Simulation summary

Compound & Symmetry & Theory & Remark & Maximum zone-center phonon frequency (no LO-TO splitting) [cm^-1] \\
\hline
TaCo5 & Cmmm & DFT-PBEsol & without LO-TO splitting & 284 \\
Mg2Sc2Cu & I4/mmm, No. 139 & DFT-PBEsol & without LO-TO splitting & 259 \\
HfNi3Ge2 & P63/mmc, No. 194 & DFT-PBEsol & without LO-TO splitting & 262 \\
PtCuZn3 & C2/c, No. 15 & PET-OMat-S (machine-learned potential) & without LO-TO splitting & 211 \\
PdNiAu6 & I4/mmm, No. 139 & DFT-PBEsol & without LO-TO splitting & 203 \\
Zr2Pt2GaBi & I-42d, No. 122 & PET-OMat-S (machine-learned potential) & without LO-TO splitting & 220 \\
CdSn4Te5 & I4/m, No. 87 & PET-OMAD-S (machine-learned potential) & without LO-TO splitting & 111 \\
ordered GaP0.2As0.8 & I-4m2, No. 119 & DFT-PBEsol & without LO-TO splitting & 349 \\
Hf4RuRh3 & I4/mmm, No. 139 & PET-MAD-S 1.6 (machine-learned potential) & without LO-TO splitting & 167 \\
BaCaZn & I4mm & DFT-PBEsol & without LO-TO splitting & 146 \\
BaIrP & Cmce & PET-MAD-S 1.6 (machine-learned potential) & without LO-TO splitting & 543 \\
LaCuNiGe2 & P4/nmm & MACE-MPA-0 (machine-learned potential) & without LO-TO splitting & 212 \\
MgPbS2 & C2/m, No. 12 & PET-OMat-S (machine-learned potential) & without LO-TO splitting & 265 \\
VCo2Si3 & R3m, No. 160 & PET-OMat-S (machine-learned potential) & without LO-TO splitting & 355 \\
YNi2Sb2 & P4/nmm, No. 129 & DFT-PBEsol & without LO-TO splitting & 263 \\
Sc3Zn2Ga & P-3m1, No. 164 & PET-MAD-S 1.6 (machine-learned potential) & without LO-TO splitting & 224 \\